Simulation summary

formula & space group & system & functional & surface energy [J/m²] \\
\hline
orthorhombic AlN$_2$Y(010) slab & Pna2$_1$ & 3.5 Å thick film & r2SCAN+D3(BJ)-ATM & 1.51 \\